First-principles data

amorphous InGaZnO4, O atom (neighbours Ga at 1.91 Å (which has 4 O), In at 2.21 Å (4 O), In at 2.33 Å (6 O), In at 2.42 Å (6 O); 1.95 Å from the defect) at an O vacancy (charge +2; the missing O was bonded to 3 In and 1 Zn; nearest metals In at 2.2 Å, Zn at 2.3 Å, In at 2.4 Å, In at 2.6 Å and Ga at 3.1 Å) | HSE06 ΔSCF on r2SCAN geometries (remark: not checked against measurements; a learned potential made the glass; without the cell's charged background, about 0.2 eV higher per unit of positive charge) | O 1s XPS binding energy shift vs. the mean over O atoms in the defect-free film: 0.79 eV